Computed values

zinc-blende CdTe, under uniaxial strain of -3% in the [111] direction / DFT (LDA) / energy relative to the unstrained cell 4.907 meV/atom / uniaxial stress, positive in tension -1.517 GPa
dolomite-type SrB2SnO6 (R-3), +3% biaxial strain in the (0001) plane, other dimensions held / DFT-PBE / energy relative to the unstrained cell 18.79 meV/atom / mean in-plane stress, positive in tension 8.027 GPa
ZrTiO4 (Cm, #8), (010) biaxial strain, ε = +2.4% / rigid-ion Morse (force field) / energy relative to the unstrained cell 16.66 meV/atom / mean in-plane stress, positive in tension 7.699 GPa
SnSi7 (P3m1), -1% biaxial strain in the (0001) plane / PET-MAD-S 1.6 (machine-learned potential) / energy relative to the unstrained cell 2.374 meV/atom / mean in-plane stress, positive in tension -1.805 GPa
GeSi2O6 (C222, #21), uniaxially strained by +1% along [001], zero transverse strain / DFT-PBE / energy relative to the unstrained cell 0.681 meV/atom / uniaxial stress, positive in tension 1.622 GPa
MgCd2ZnO4 (Amm2, #38), (001) biaxial strain, ε = -2.4% / DFT-PBEsol / energy relative to the unstrained cell 4.008 meV/atom / mean in-plane stress, positive in tension -1.812 GPa
cubic antiperovskite Ca3SbN, under uniaxial strain of +1% in the [110] direction / DFT-PBEsol / energy relative to the unstrained cell 0.842 meV/atom / uniaxial stress, positive in tension 1.211 GPa
Nb4AsP3 (Pmm2, #25), (001) biaxial strain, ε = -1% / PET-OMat-S (machine-learned potential) / energy relative to the unstrained cell 3.153 meV/atom / mean in-plane stress, positive in tension -3.228 GPa
SiO2 (C2/c), +0.8% biaxial strain in the (010) plane / Tersoff (force field) / energy relative to the unstrained cell 0.750 meV/atom / mean in-plane stress, positive in tension 0.947 GPa
α-CoSO4, (100) biaxial strain, ε = -2.4% / SevenNet-0 (machine-learned potential) / energy relative to the unstrained cell 3.293 meV/atom / mean in-plane stress, positive in tension -1.992 GPa
InGaN2 (P3m1, #156), under biaxial strain of +2.4% in the (0001) plane, other dimensions fixed / GFN1-xTB (tight binding) / energy relative to the unstrained cell 9.899 meV/atom / mean in-plane stress, positive in tension 4.221 GPa
Mo2S3Se (C2/m, #12), (100) biaxial strain, ε = +0.8% / PET-MAD-S 1.6+D3(BJ) (machine-learned potential) / energy relative to the unstrained cell 1.751 meV/atom / mean in-plane stress, positive in tension 1.895 GPa
Si2GeN4 (P1, #1), under uniaxial strain of +1% in the [010] direction / DFT-PBEsol / energy relative to the unstrained cell 0.986 meV/atom / uniaxial stress, positive in tension 2.848 GPa
Si2CGe (R3m, #160), under biaxial strain of +1.6% in the (0001) plane, other dimensions fixed / DFT-PBE (remark: doubtful) / energy relative to the unstrained cell 3.286 meV/atom
YScTa2O8 (P2, #3), under biaxial strain of +1.5% in the (010) plane, other dimensions fixed / PET-OMat-S (machine-learned potential) / energy relative to the unstrained cell 6.861 meV/atom / mean in-plane stress, positive in tension 5.685 GPa
ZnNi3O4 (R-3m, #166), under biaxial strain of +2% in the (0001) plane, other dimensions fixed / rigid-ion Morse (force field) / energy relative to the unstrained cell 9.987 meV/atom / mean in-plane stress, positive in tension 8.309 GPa
galena (PbS) (Fm-3m), +0.75% uniaxial strain along [001] / PET-OMat-S (machine-learned potential) / energy relative to the unstrained cell 0.515 meV/atom / uniaxial stress, positive in tension 0.819 GPa
GeScSbSe2Te2 (I-4m2, #119), under uniaxial strain of -1.2% in the [001] direction / DFT-r2SCAN / energy relative to the unstrained cell 1.693 meV/atom / uniaxial stress, positive in tension -1.584 GPa
Ga2SiO5 (Pnma, #62), (010) biaxial strain, ε = -1% / MACE-MPA-0 (machine-learned potential) / energy relative to the unstrained cell 1.529 meV/atom / mean in-plane stress, positive in tension -2.109 GPa
Sn3Ge4Te7 (C2/m, #12), (010) biaxial strain, ε = +1.5% / PET-MAD-S 1.6 (machine-learned potential) / energy relative to the unstrained cell 3.103 meV/atom / mean in-plane stress, positive in tension 1.101 GPa
Mo3AlC2 (P63/mmc), +2.4% biaxial strain in the (0001) plane, other dimensions held / PET-OMAD-S (machine-learned potential) / energy relative to the unstrained cell 18.41 meV/atom / mean in-plane stress, positive in tension 9.532 GPa
Ti4CN3 (R-3m, #166), (0001) biaxial strain, ε = -3% / CHGNet 0.3.0 (machine-learned potential) / energy relative to the unstrained cell 17.93 meV/atom / mean in-plane stress, positive in tension -10.32 GPa
Zn2SnGeO6 (R3), +2% uniaxial strain along [0001], other dimensions held / SevenNet-0 (machine-learned potential) / energy relative to the unstrained cell 2.504 meV/atom / uniaxial stress, positive in tension 3.506 GPa
PtPd2NiSi2 (P-4m2, #115), (100) biaxial strain, ε = +1.5% / PET-OMat-S (machine-learned potential) / energy relative to the unstrained cell 3.743 meV/atom / mean in-plane stress, positive in tension 2.578 GPa